Calculated properties

a Ge dangling bond (backed by two Si and one Ge) with N in place of the Ge near the interface of SiO2 on relaxed Si0.25Ge0.75(001) (at a depth of 1.4 Å in the Si₀.₂₅Ge₀.₇₅ from interface 1) was studied in TASK (remark: one site in one model; one charge is only metastable; the same calculation in HSE06 missed its lab check), where its (+2/+1) charge transition level above the VBM of Si₀.₂₅Ge₀.₇₅ equals -0.64 eV, its (+2/0) charge transition level above the VBM of Si₀.₂₅Ge₀.₇₅ equals -1.23 eV, its (+1/0) charge transition level above the VBM of Si₀.₂₅Ge₀.₇₅ equals -1.82 eV, its (0/-2) charge transition level above the VBM of Si₀.₂₅Ge₀.₇₅ equals 0.86 eV and its (-1/-2) charge transition level above the VBM of Si₀.₂₅Ge₀.₇₅ equals 0.91 eV.